Simulation summary

- rhombohedral GeSi₇ [R3̄m, no. 166], B(Si) (next to 6 Si), 1-in-28 replacement: r2SCAN meta-GGA electronic density of states near the Fermi level (within about 0.4 eV) 0.441 states/eV per atom
- orthorhombic MgPtPdAu [Pmmm, no. 47]: HSE06 hybrid DFT electronic density of states near the Fermi level (within about 0.4 eV) 0.376 states/eV per atom
- tetragonal Ti₃Mo₂Ni [P4/mmm, no. 123], neutral V(Ni), 24-atom simulation cell: r²SCAN+rVV10 electronic density of states near the Fermi level (within about 0.4 eV) 1.144 states/eV per atom
- CaPt3P [Pm]: DFT (PBEsol) electronic density of states near the Fermi level (within about 0.4 eV) 0.443 states/eV per atom
- D022 NbPd3 [I4/mmm]: r²SCAN+D3(BJ)-ATM electronic density of states near the Fermi level (within about 0.4 eV) 0.472 states/eV per atom
- tetragonal Ni₂AlO₄ [I4₁/amd, no. 141], neutral V(Ni), 28-atom simulation cell: WC electronic density of states near the Fermi level (within about 0.4 eV) 0.401 states/eV per atom, spin polarisation near the Fermi level 50.07 %, total spin magnetic moment of the cell 8.171 μB, largest atomic spin magnetic moment 1.368 μB
- BaPtSn3 [I4mm]: r²SCAN+SOC electronic density of states near the Fermi level (within about 0.4 eV) 0.315 states/eV per atom
- TiMo3S7Se [Pm], neutral S vacancy (site 4 of 7), 24-atom cell: HSE06+D3(BJ) electronic density of states near the Fermi level (within about 0.4 eV) 0.090 states/eV per atom
- cubic HfTiZn₂ [Fm3̄m, no. 225], neutral V(Zn), 32-atom simulation cell: r²SCAN+SOC electronic density of states near the Fermi level (within about 0.4 eV) 0.684 states/eV per atom
- orthorhombic Zr₄Zn₂ON [Amm2, no. 38]: DFT-LDA electronic density of states near the Fermi level (within about 0.4 eV) 0.502 states/eV per atom
- rhombohedral Ti₄Fe₄Co₁₅Au [R3m, no. 160]: BEEF-vdW (remark: doubtful) electronic density of states near the Fermi level (within about 0.4 eV) 1.226 states/eV per atom, spin polarisation near the Fermi level -64.82 %, largest atomic spin magnetic moment 2.811 μB
- tetragonal AgCu₂Al₄ [I4mm, no. 107], Zn(Cu) (next to 8 Al and 4 Cu), 1-in-10 replacement: r2SCAN meta-GGA electronic density of states near the Fermi level (within about 0.4 eV) 0.327 states/eV per atom
- tetragonal La₂Pt₃HfGe₄ [P4̄m2, no. 115], Al(Pt) (4-fold site), 16.7% Al substitution: SG4 electronic density of states near the Fermi level (within about 0.4 eV) 0.449 states/eV per atom
- NbSe2 [P63/mmc], N substituting for Se (site 1 of 2), 12.5% N: r2SCAN meta-GGA electronic density of states near the Fermi level (within about 0.4 eV) 0.485 states/eV per atom
- orthorhombic Sc₂IrPd₃Si₄ [C222, no. 21], Ag(Pd) (4-fold site), 1-in-9 replacement: r2SCAN meta-GGA electronic density of states near the Fermi level (within about 0.4 eV) 0.420 states/eV per atom
- orthorhombic Mg₂FeGa₃ [Cmcm, no. 63]: HSE06 hybrid DFT electronic density of states near the Fermi level (within about 0.4 eV) 0.266 states/eV per atom, spin polarisation near the Fermi level -4.39 %, largest atomic spin magnetic moment 2.985 μB
- rhombohedral Zr₄N₃ [R3m, no. 160]: DFT (PBEsol) electronic density of states near the Fermi level (within about 0.4 eV) 0.458 states/eV per atom
- Mn3Si [P4/mmm], Bi substituting for Si, 1 in 8: DFT (PBEsol) (remark: doubtful) electronic density of states near the Fermi level (within about 0.4 eV) 1.122 states/eV per atom, spin polarisation near the Fermi level 64.02 %, total spin magnetic moment of the cell 9.348 μB, largest atomic spin magnetic moment 2.317 μB
- orthorhombic Ta₆RhPt₅ [Immm, no. 71]: DFT (PBEsol) electronic density of states near the Fermi level (within about 0.4 eV) 0.584 states/eV per atom, isotropic shear modulus μ (Hill approximation) 127.9 GPa, Hill-averaged Young's modulus 331.5 GPa, Poisson's ratio (Voigt–Reuss–Hill average) 0.296, longitudinal wave speed c_L in a polycrystal 4.821 km/s, isotropic aggregate V_S 2.596 km/s
- tetragonal YPt₂Pd [P4/mmm, no. 123], Al(Pt), 1-in-16 replacement: r²SCAN+rVV10 electronic density of states near the Fermi level (within about 0.4 eV) 0.426 states/eV per atom
- monoclinic Zr₃Ta₅C₈ [Cm, no. 8], neutral V(Zr) (site 3 of 3), 48-atom simulation cell: HISS electronic density of states near the Fermi level (within about 0.4 eV) 0.194 states/eV per atom
- orthorhombic Hf₄Zr₃Ti [Pmn2₁, no. 31]: r2SCAN meta-GGA electronic density of states near the Fermi level (within about 0.4 eV) 0.954 states/eV per atom
- L12 NbRu3 [Pm-3m]: MS-PBEl electronic density of states near the Fermi level (within about 0.4 eV) 1.075 states/eV per atom
- orthorhombic La₂Ru₅Si₄ [Fmmm, no. 69], Au(Ru) (site 2 of 3), 20% Au substitution: DFT (PBEsol) electronic density of states near the Fermi level (within about 0.4 eV) 0.502 states/eV per atom